First-principles data

When NbAlBa4O8 (Cmmm, No. 65) is calculated with HSE06, the magnetization M is 0.00 μB per atom.

When Sc2Y3Ge3 (P63/mcm, No. 193) is calculated with r2SCAN (remark: the magnetic order is undecided), the magnetization M is 0.09 μB per atom.

We ran r2SCAN on In2AsS (P4/mmm, No. 123) and found that its magnetization M is 0.00 μB per atom.

We ran r²SCAN+rVV10 on LuTlS2 (R-3m, No. 166) and found that its magnetization M is 0.00 μB per atom.

We ran r2SCAN on CdAg2GeSe4 (Pna21, No. 33) and found that its magnetization M is 0.00 μB per atom.

When AlZr3 (I4/mmm, No. 139) is calculated with r2SCAN, the magnetization M is 0.00 μB per atom.

We ran HSE06 on Ga2AgNaO4 (I-4, No. 82) and found that its magnetization M is 0.00 μB per atom.

When Hf2Te (C2/m, No. 12) is calculated with r²SCAN+rVV10, the magnetization M is 0.00 μB per atom.

We ran r2SCAN on CdPtSc4 (F-43m, No. 216) and found that its magnetization M is 0.23 μB per atom.

When In2Zn2S5 (P63mc, No. 186) is calculated with r²SCAN+rVV10, the magnetization M is 0.00 μB per atom.

When InBi3O6 (R-3, No. 148) is calculated with r2SCAN, the magnetization M is 0.00 μB per atom.

We ran r2SCAN on Fe12Mn17 (I-43m, No. 217) and found that its magnetization M is 0.21 μB per atom.

We ran r2SCAN on Al2Se2S (Imm2, No. 44) and found that its magnetization M is 0.00 μB per atom.

When GaCa3As3 (Pnma, No. 62) is calculated with r2SCAN, the magnetization M is 0.00 μB per atom.

When Al2Ca3Sb4 (Pnnm, No. 58) is calculated with r2SCAN, the magnetization M is 0.00 μB per atom.

When Hg5Ni2Dy4 (P2/m, No. 10) is calculated with r²SCAN+rVV10 (remark: 4f moments left out), the magnetization M is 0.00 μB per atom.

We ran PBEsol on V2Si (Pnma) and found that its magnetization M is 0.00 μB per atom.

When Sc2CeS4 (Cmcm, No. 63) is calculated with r2SCAN (remark: the magnetic order is undecided), the magnetization M is 0.18 μB per atom.

When Ga6AgCu6 (Immm, No. 71) is calculated with r2SCAN, the magnetization M is 0.00 μB per atom.

When ZnScGaO4 (P2/m) is calculated with r2SCAN, the magnetization M is 0.00 μB per atom.

We ran r2SCAN on La2Zn5Ga3 (Ibam) and found that its magnetization M is 0.00 μB per atom.

We ran r2SCAN on PtSeO4 (P42/m, No. 84) and found that its magnetization M is 0.00 μB per atom.

We ran r²SCAN+rVV10 on Hf2CSb (P63/mmc) and found that its magnetization M is 0.00 μB per atom.

When Sc2Pd5Ag (Pbam) is calculated with r2SCAN, the magnetization M is 0.00 μB per atom.

We ran PBEsol on Tm3B5O12 (Pmna, No. 53) (remark: 4f moments left out) and found that its magnetization M is 0.00 μB per atom.

When Hf3Sc2N4 (P-3m1, No. 164) is calculated with r2SCAN, the magnetization M is 0.00 μB per atom.

When wolframite-type ferrous tungstate is calculated with r²SCAN+U+rVV10, the magnetization M is 0.00 μB per atom.

When AgMgEr (P-62m, No. 189) is calculated with r2SCAN (remark: 4f moments left out), the magnetization M is 0.00 μB per atom.

When Heusler InZrAu2 is calculated with r2SCAN, the magnetization M is 0.00 μB per atom.

We ran HSE06+D3 on (CH3NH3)2HgBr4 (Cmce, No. 64) and found that its magnetization M is 0.00 μB per atom.

We ran r2SCAN on AuCa3N (Pm-3m, No. 221) (remark: the magnetic order is undecided) and found that its magnetization M is 0.07 μB per atom.

When Ga4Ca2Si5O18 (Cccm, No. 66) is calculated with r2SCAN, the magnetization M is 0.00 μB per atom.